GeS, 2D form, at the lattice parameters of GeSe
functional: PBE
electron affinity χ: 3.47 eV

H4MgCdO4, 2D form, strained +2% along both in-plane axes
functional: r2SCAN
electron affinity χ: 1.29 eV

GeSnSe4, 2D form, at the lattice parameters of HfSnSe4
functional: PBEsol
electron affinity χ: 5.70 eV

SnSb2Te4, 2D form
functional: LDA
electron affinity χ: 4.43 eV

ZrS2, sheet, +2.4% uniaxial strain in its plane, at right angles to a shortest lattice vector
functional: LDA
electron affinity χ: 5.45 eV

Hf2Pt2Se3S5, 2D form, strained +0.75% along both in-plane axes
functional: AM05
electron affinity χ: 4.69 eV

Ba3SnO4, 2D form, uniaxial strain εxx = +2%, x ∥ shortest lattice vector
functional: LAK
remark: doubtful
electron affinity χ: 3.17 eV

CaCl2, 2D form, +3% in-plane uniaxial strain perpendicular to the shortest lattice vector
functional: HSE06@PBE
electron affinity χ: 1.58 eV

CrSiTe3, 2D form
functional: RPBE
electron affinity χ: 4.31 eV

GeSSe, sheet, on the lattice of SnSSe
functional: r2SCAN
remark: doubtful
electron affinity χ: 5.86 eV

CdSn3O4, sheet
functional: HSE06@PBE
remark: doubtful
electron affinity χ: 2.49 eV

CaHI, 2D form
functional: PBE+SOC
electron affinity χ: 2.61 eV

InBiSb4Se6Te3, 2D form, strained +2.4% along both in-plane axes
functional: r²SCAN+D4
remark: doubtful
electron affinity χ: 4.84 eV

MnBiSbTe4, sheet
functional: PBE+U
electron affinity χ: 4.02 eV

LiSbSe2, 2D form, strained +2% along both in-plane axes
functional: revTPSS
electron affinity χ: 4.74 eV

CdI2, 2D form
functional: PBE
electron affinity χ: 3.94 eV